DFT results

Formula & Functional & Interfacial distance [Å] \\
\hline
silver(111) bonded to dimolybdenum carbide (101) (ζ-Fe2N structure) & r2SCAN+rVV10 & 2.05 \\